Calculated properties

r2SCAN meta-GGA run on Sc-decorated Σ9 (221)[1-10] symmetric tilt grain boundary in fcc Cu, substituting for Cu, 2.61 solute atoms per nm² (remark: the solute changed the boundary's structure) finished: nearest-neighbor Sc-Cu distance (shortest) = 2.47 Å, Bader charge q_B of the Sc impurity = 1.58 e, expansion normal to the boundary relative to the clean boundary = 0.17 Å